Computed values

layered hexagonal AlN alloyed with Zn and Hf (8.33% and 8.33% of the cation sublattice, respectively), flat layers imposed (on a wurtzite-phase (0001) template at +1% epitaxial strain, single quasirandom Al₄₀Zn₄Hf₄N₄₈ supercell) was studied in DFT-r2SCAN (remark: not checked against measurements), where its energy relative to the wurtzite film equals 296.8 meV per formula unit.
Within DFT (LDA), layered hexagonal AlN alloyed with Zn and Si (16.7% and 16.7% of the cation sublattice, respectively), flat layers imposed (on a wurtzite-phase (0001) template at 0% epitaxial strain, single quasirandom Al₃₂Zn₈Si₈N₄₈ supercell) (remark: not checked against measurements) is found to have an energy relative to the wurtzite film of 484.0 meV per formula unit.
layered hexagonal ZnO doped with 25 cat% Ca, held flat (on a wurtzite-phase (0001) template at -3% epitaxial strain, single quasirandom Zn₃₆Ca₁₂O₄₈ supercell) was studied in r2SCAN+rVV10 (remark: not checked against measurements), where its energy relative to the wurtzite film equals 276.2 meV per formula unit.
Within DFT-PBEsol, layered hexagonal AlN doped with 8.33 cat% Y, held flat (on a wurtzite-phase (0001) template at +1% epitaxial strain, single quasirandom Al₄₄Y₄N₄₈ supercell) (remark: not checked against measurements) is found to have an energy relative to the wurtzite film of 296.8 meV per formula unit.
Si-doped layered hexagonal AlN with charge-compensating cation vacancies (Si on 6.25%, vacancies on 2.08% of cation sites), layers held flat (on a wurtzite-phase (0001) template at 0% epitaxial strain, single quasirandom Al₄₄Si₃N₄₈ supercell) was studied in DFT-r2SCAN (remark: not checked against measurements), where its energy relative to the wurtzite film equals 412.5 meV per formula unit.
layered hexagonal (held flat) GaN with Mg on 8.33% of the cation sites and Si on 8.33% of the cation sites (clamped to the wurtzite phase's (0001) plane at -2% biaxial strain, one quasi-random Ga40Mg4Si4N48 cell) was studied in r2SCAN+rVV10 (remark: not checked against measurements), where its energy relative to the wurtzite film equals 650.0 meV per formula unit.
Within DFT-PBEsol, layered hexagonal AlN alloyed with Zn and Zr (16.7% and 16.7% of the cation sublattice, respectively), flat layers imposed (on a wurtzite-phase (0001) template at +3% epitaxial strain, single quasirandom Al₃₂Zn₈Zr₈N₄₈ supercell) (remark: not checked against measurements) is found to have an energy relative to the wurtzite film of 119.9 meV per formula unit.
Within DFT-PBEsol, layered hexagonal AlN alloyed with Mg and Zr (8.33% and 8.33% of the cation sublattice, respectively), flat layers imposed (on a wurtzite-phase (0001) template at -3% epitaxial strain, single quasirandom Al₄₀Mg₄Zr₄N₄₈ supercell) (remark: not checked against measurements) is found to have an energy relative to the wurtzite film of 519.5 meV per formula unit.
layered hexagonal AlN alloyed with Zn and Zr (8.33% and 8.33% of the cation sublattice, respectively), flat layers imposed (on a wurtzite-phase (0001) template at +3% epitaxial strain, single quasirandom Al₄₀Zn₄Zr₄N₄₈ supercell) was studied in DFT-r2SCAN (remark: not checked against measurements), where its energy relative to the wurtzite film equals 179.8 meV per formula unit.